Computed values

When the aqueous cleavage of the Si-O bond of SiH(GeH3)2-OH (a cluster model of SiGe) by H3PO4 (3 further explicit waters, etchant at 1 mol/L, direct path with no adduct) is calculated with ωB97M-V/SMD//B3LYP-D4 (remark: this method missed its lab check), the electronic energy change on forming the reactant complex from the isolated reactants is -45.8 kJ mol⁻¹, the electronic energy of the transition state relative to the separated reactants (Si-O forms, Si-O breaks and H transfer) is 0.2 kJ/mol and the E_elec(PC) rel. to isolated reactants is -58.8 kJ mol⁻¹.
We ran LAK with a full core hole on r2SCAN geometries on an O atom (neighbours Ga at 1.83 Å (which has 5 O), Zn at 1.88 Å (4 O), Zn at 1.94 Å (4 O)) in amorphous oxide of Ga and Zn in the atomic ratio 1:2 (pristine, quenched model 6, 1 eV broadening, energies calibrated against the measured ZnO peak) (remark: such values missed their lab check; a learned potential made the glass) and found that its rising-edge energy at 0.25 Mb in the O K-edge absorption spectrum is 532.01 eV, its centroid energy of the O K-edge absorption spectrum between 528 and 548 eV is 538.80 eV, its O K-edge XAS peak position (1st of 4 peaks) is 533.5 eV, its absorption peak position E_peak at the O K edge (peak 2 of 4) is 534.7 eV, its energy of the 3rd of 4 peaks in the O K-edge XAS spectrum is 537.8 eV and its oxygen K-edge absorption peak energy (4th of 4 peaks) is 544.8 eV.